## InAsS4 [I-4]
HISS+SOC results
volume: 26.3 A^3/atom

## AlCu$_{3}$Nb [Cmcm, #63]
MACE-MPA-0 (machine-learned potential) results
volume: 13.9 A^3/atom

## NbO$_{8}$Ru$_{3}$ [C2/m, #12], at 10 GPa
PBEsol results
calculated band gap: 0.00 eV

## C$_{2}$N$_{2}$S$_{2}$Zn [C2/c, #15]
B3LYP results
calculated band gap: 3.86 eV